rev-vdW-DF2 gives the band of the Hf-N stretch of N bonded to two C and Hf (mixed with the rock of CH3 bonded to N; symmetric N-C stretch of CH3 bonded to N; one mode per cell) at the reacting site after the step O-Hf(C5H5)(NMe2)2* → O-HfH(C5H5)(NMe2)* + MeN=CH2 (earlier: HfCp(NMe2)3 binds at O-H and loses NMe2 as HNMe2) on α-cristobalite SiO₂(101) surface with 4.9 single silanol groups per nm² (A_cell = 1.6 nm²) (remark: not checked against measurements; the product may have lower forms) an infrared intensity I_⊥ (per cell, field perpendicular to the surface plane) of 2.2 km/mol.
r2SCAN+rVV10 predicts that the band of the symmetric Hf-Cl stretch of Cl bonded to Hf (one mode per cell) at the reacting site after the step HfCl3* → HfCl2* + Cl* (earlier: HfCl4 dissociates at its bond to Cl) on bare Si(100), with buckled dimers (p(2×2)) (1.2 nm² cell) (remark: not checked against measurements; the product may have lower forms) has an infrared intensity I_⊥ (per cell, field perpendicular to the surface plane) of 7.2 km/mol.
rev-vdW-DF2 gives the band of the symmetric Mo-C stretch of CH bonded to two C and two Mo (mixed with the Mo-C stretch of CH bonded to two C and Mo; skeletal bend at CH bonded to two C and two Mo; one mode per cell) at the reacting site before the step C5H5* → C5H4* + H* (earlier: Cp is adsorbed alone) on bare molybdenum (110) substrate (A_cell = 1.1 nm²) (remark: not checked against measurements) an infrared intensity I_⊥ (per cell, field perpendicular to the surface plane) of 0.1 km/mol.
r2SCAN+rVV10 predicts that the band of the antisymmetric N-H stretch of weakly hydrogen-bonded NH2 bonded to Al (2 modes per cell) at the reacting site after the step N-H* + N-Hf(NH2)3* → (N)2Hf(NH2)2* + NH3 (earlier: HfCl4 binds at N-H and loses Cl as HCl, then NH3 replaces the grafted group's Cl with NH2, releasing HCl (three times)) on AlN(10-10), with one NH2 on each top Al and one H on each top N (0.9 nm² cell) (remark: not checked against measurements; the product may have lower forms) has an infrared intensity I_⊥ (per cell, field perpendicular to the surface plane) of 0.0 km/mol.
PBEsol gives the band of the symmetric N-H stretch of weakly hydrogen-bonded NH2 bonded to Si (one mode per cell) at the reacting site after the step N-HfCl3* + N2H4 → N-HfCl2(NHNH2)* + HCl (earlier: HfCl4 binds at N-H and loses Cl as HCl) on β-Si3N4(0001) with 6.0 NH2 and 6.0 NH per nm² (1.5 nm² cell) (remark: not checked against measurements; the product may have lower forms) an infrared intensity I_⊥ (per cell, field perpendicular to the surface plane) of 10 km/mol.
r2SCAN+rVV10 predicts that the band of the Ga-O stretch of OH bonded to Ga (the higher in wavenumber of 2 such; one mode per cell) at the reacting site before the step O-H* + SiMe3(NMe2) → O-SiMe3* + HNMe2 on amorphous InGaZnO₄ surface carrying 6.9 × 10¹⁴ OH/cm² (A_cell = 1.2 nm²) (remark: not checked against measurements; one small patch, and a learned potential made the glass) has an infrared intensity I_⊥ (per cell, field perpendicular to the surface plane) of 22 km/mol.
PBEsol predicts that the band of the antisymmetric N-C stretch of CH3 bonded to N (3 modes per cell) at the reacting site after the step Ge-H* + Hf(NMe2)4 → Ge-Hf(NMe2)3* + HNMe2 on H–Ge(100)(2×1) with one Ge–H bond per dimer atom (A_cell = 1.3 nm²) (remark: not checked against measurements; the product may have lower forms) has an infrared intensity I_⊥ (per cell, field perpendicular to the surface plane) of 12 km/mol.
r2SCAN+rVV10 predicts that the band of the antisymmetric deformation of CH3 bonded to C (mixed with the scissor of CH2 bonded to two C; 2 modes per cell) at the reacting site after the step O-H* + Si(nPr)Cl3 → O-Si(nPr)Cl2* + HCl on hydroxylated α-Al₂O₃(0001) surface with 15.3 bridging OH groups per nm² (A_cell = 1.4 nm²) (remark: not checked against measurements; the product may have lower forms) has an infrared intensity I_⊥ (per cell, field perpendicular to the surface plane) of 8.3 km/mol.
PBEsol gives the band of the symmetric C-H stretch of CH2 bonded to O and Ru (one mode per cell) at the reacting site after the step OMe* → H2C=O* + H* (earlier: OMe is adsorbed alone) on bare ruthenium (0001) substrate (A_cell = 1.0 nm²) (remark: not checked against measurements; the product may have lower forms) an infrared intensity I_⊥ (per cell, field perpendicular to the surface plane) of 4.7 km/mol.